Calculated properties

[SevenNet-l3i5 (machine-learned potential)] VGaF₆ in R-3, +1.5% isotropic strain within the (0001) plane: volume per atom = 13.3 Å³/atom
[r2SCAN+SOC] NbRhPtCu in I-4m2: volume per atom = 14.5 Å³/atom
[r2SCAN meta-GGA] ZnRuGa in Pmmm: calculated density = 7.854 g cm⁻³, avg. NN distance rNN = 2.522 Å, lattice parameter a = 2.820 Å, lattice parameter b = 4.125 Å, unit cell dimension c = 4.292 Å, Zn-site bond length averaged over the 10 nearest neighbours = 2.782 Å
[PBEsol+DMFT] MgMnC₂O₆ in R-3, -1.5% isotropic strain within the (10-10) plane: max. long-lived d moment (PM state) = 4.867 Bohr magnetons, largest unscreened (instantaneous) d-shell local moment = 4.880 Bohr magnetons
[DFT (PBEsol)] Sn₂PbSi in R3m: volume per atom = 32.2 Å³/atom
[PET-OMAD-S (machine-learned potential)] Ta2CrIr in P4/mmm: volume per atom = 15.1 Å³/atom
[Stillinger-Weber (force field)] Hg₃Zn₄Se₇ in I-4m2: volume per atom = 24.9 Å³/atom
[DFT (PBEsol)] Cd3Zn2S4Se in R3m, -1% uniaxial strain along [11-20]: computed band-gap energy = 0.64 eV
[DFT (PBEsol)] CsLiCdS2 in I-4m2: direction-averaged hole mass mh (harmonic mean) = 0.696 mₑ, Voigt–Reuss–Hill shear modulus = 16.88 GPa, aggregate Young's modulus Y (VRH) = 42.14 GPa, stiffness matrix element C11 = 63.42 GPa, stiffness matrix element C12 = 11.49 GPa
[r2SCAN meta-GGA] TaSi3CGe3 in Pmm2: average DOS within approximately ±0.2 eV of the Fermi level = 0.360 states/eV per atom
[r2SCAN meta-GGA] Ti₂TaIr in P4₂/mmc: volume per atom = 16.1 Å³/atom
[PET-OMat-S (machine-learned potential)] YScGaN₃ in P3m1, uniaxial strain ε = +1.5% along [1-100]: volume per atom = 12.1 Å³/atom